With r2SCAN+rVV10, we obtain for the reaction [C4H12NSi]* + Mo(C6H6)2 → [C4H12NSi]Mo(C6H6)* + C6H6 at a full inhibitor layer of bis(dimethylamino)dimethylsilane (bound by SiMe2(NMe2)2 + H* → SiC4H12N* + C2H7N; 2.1 per nm²) on amorphous SiO2 with 4.1 OH per nm² (1.45 nm² cell) (remark: not checked against measurements; a structure isn't fully relaxed; from a constrained structure, not a true saddle; one patch of a glass that a learned potential made; the slab has a lower form) a transition-state energy relative to the separated reactants of 1.10 eV.